At the HSE06 level, tetragonal MgTiZn (P4/nmm, #129) shows a computed bandgap of 0.00 eV. At the HISS level, Pd12Se15Cl (Pm) shows a N(E) within ~0.4 eV of EF of 0.338 states/eV per atom. At the MACE-MPA-0 (machine-learned potential) level, Re_Si in CsCl-type RuSi (1-in-16 replacement) shows a substitution energy E_sub of 2.95 eV. According to r2SCAN, cubic Sc₆Al₂N (Fm-3m, #225) has a lattice parameter along the a axis of 8.867 Å. At the rev-vdW-DF2 level, monoclinic Bi₂Sb₄SeTe₈ (Cm, #8) shows a mean atomic volume of 32.9 Å3/atom. According to HSE06, monoclinic KTlS (P2₁/m, #11) has a smallest interatomic separation of 2.785 Å. At the r2SCAN+rVV10 level, Ag_Ni in trigonal ScNi₂B (P3₂12, #153) (1-in-18 replacement) shows a computed occupied-unoccupied gap of 0.000 eV. According to HSE06, Zn3GeTe2F6 (C2) has a ΔHf of -1.86 eV per atom. At the PBEsol level, Ca2Au6Sb (P-3m1) shows a lowest optical phonon frequency at Γ (imaginary shown as negative) of 30.49 1/cm. According to HISS+SOC, a (10-10)-oriented hexagonal AuRhO₂ surface (P6₃/mmc, #194) (5.3 Å thick film) has an electron affinity χ of 4.08 eV. According to PBEsol, triclinic Cd₄HgSeTe₄ (P1, #1) has a mean atomic volume of 33.0 Å3/atom. According to r2SCAN, LaAg8Te6 (R-3) has a computed bandgap of 0.00 eV.